First-principles data

Formula, System, Method, Remark, Result
short-circuited Ru(0001)/ZrO2(111)/Ru(0001) capacitor with a polar Pca2_1 film, "6 cation planes thick, hcp Ru strained to fit the film, abrupt single-domain model, polarization counted from cubic fluorite, polarized from bottom to top, with one O vacancy just under cation plane 2 from the bottom (by its place in the cubic fluorite), on a site that is threefold in the bulk, one per 46 Å², neutral cell", r2SCAN+rVV10, not checked against measurements; includes a local reversal of the film's polarization; the defect may be spread over several sites; includes a slide or shear of the stack, "energy of vacancy formation (uncorrected, O2 reservoir at 0 K) 5.02 eV"
conversion of [Sb(OH)6]⁻ by C2H2O4 into [Sb(C2O4)(OH)4]⁻ plus 2 H2O in aqueous solution, "ligand, in any protonation state: oxalate", r2SCAN-D4/SMD//B3LYP-D4 with 12 explicit outer waters, "not checked against measurements, and ωB97M-V/SMD's mean absolute error on binding constants is 2.5 log units", logarithm of the equilibrium constant (log_10 K) at 25 °C 6.0